Compound	Symmetry	Case	Theory	Remark	Work function change relative to the clean surface [eV]
TiN	Fm-3m	atomic F_ads on the (100) face, unreconstructed, with the step along [010], on the vicinal (501) surface with terraces 10.5 Å wide, one F per 8.4 Å of step, with F at the step, bonded to 1 Ti of the step's edge and 1 Ti of the step's foot	PBEsol	converged only to about 0.04 eV	0.34